Cl3CuKTl in Cmcm
functional: PET-MAD corrected by rev-vdW-DF2, by classical dynamics
log₁₀ Cu-ion conductivity (or upper bound) of the defect-free crystal at 600 K from MD with a DFT-corrected potential: -2.11 S/cm

CsCu5Se3 in Pmma
functional: PET-MAD corrected by r2SCAN, by classical dynamics
remark: an upper limit
log₁₀ Cu-ion conductivity (or upper bound) of the defect-free crystal at 600 K from MD with a DFT-corrected potential: -3.30 S/cm